Q: What does GGA-PBEsol give for Ba2TaNbO6 (Pmma) (2 + 2 superlattice)?
A: The volume per atom is 14 Å3/atom.